Computed values

crystal, symmetry, theory, mean distance from the Zn site to its 4 nearest neighbours [Å]
ZnC2N2S2, C2/c, r2SCAN meta-GGA, 2.253